Calculated properties

MACE-MPA-0 (machine-learned potential) predicts that Ca2PdSe (R-3m, No. 166) has a lowest optical phonon at the zone centre (negative if imaginary) of 85.48 cm⁻¹.